DFT results

Q: What does DFT-PBEsol give for TiSiO4 in P2 (-3% uniaxial strain along [001])?
A: The lowest zone-center optical phonon frequency (negative if imaginary) is 36.72 cm^-1.

Task: estimate the DFT-PBE result for trigonal Cd2SSe in P3m1, no. 156 (+3% strain applied along the [0001] axis).
Answer: lowest zone-center optical phonon frequency (negative if imaginary) 38.84 cm^-1

Q: What does SevenNet-0 (machine-learned potential) give for La2AlLuO6 in P3m1?
A: The lowest zone-center optical phonon frequency (negative if imaginary) is -137.4 cm^-1.

Task: estimate the MACE-MPA-0+D3(BJ) (machine-learned potential) result for monoclinic Ga6P3As2Sb in Cm, no. 8.
Answer: lowest zone-center optical phonon frequency (negative if imaginary) 57.96 cm^-1